Simulation summary

r2SCAN run on Cd4Al6O12Te (space group I-43m) finished: EST(h⁺) = 0.72 eV, position of the hole polaron level relative to the valence band edge = 2.05 eV
r2SCAN run on BaGeTeO6 (space group P312) finished: EST(h⁺) = 0.957 eV, position of the hole polaron level relative to the valence band edge = 2.68 eV
r2SCAN+rVV10 run on AlGaN₂ (space group Pna2₁, #33) (remark: no self-trapped carrier was found) finished: EST(h⁺) = 0.00 eV
r2SCAN run on HgMg₄S₅ (space group Cmc2₁, #36) finished: EST(h⁺) = 0.28 eV, position of the hole polaron level relative to the valence band edge = 1.27 eV
r2SCAN run on orthorhombic calcium titanate (space group Pnma, #62) finished: EST(h⁺) = 0.47 eV, position of the hole polaron level relative to the valence band edge = 1.37 eV
r2SCAN+rVV10 run on HgMg₂Te₃ (space group Cc, #9) (remark: no self-trapped carrier was found) finished: EST(h⁺) = 0.00 eV
r2SCAN run on silver thiophosphate (space group Pmn2₁, #31) (remark: no self-trapped carrier was found) finished: EST(h⁺) = 0.00 eV
r2SCAN run on ZnSmCsTe₃ (space group Cmcm, #63) (remark: no self-trapped carrier was found) finished: EST(h⁺) = 0.00 eV